Simulation summary

Within r²SCAN+U, Sr2GdMoO6 (strontium gadolinium molybdenum oxide) (space group P21/c, #14) is found to have a shear modulus G of 66 GPa and a Young's modulus of elasticity of 171 GPa.
Within r²SCAN+rVV10, Mg3MnSe4 (magnesium manganese selenide) (space group P-43m, #215) is found to have a shear modulus G of 16 GPa and a Young's modulus of elasticity of 44 GPa.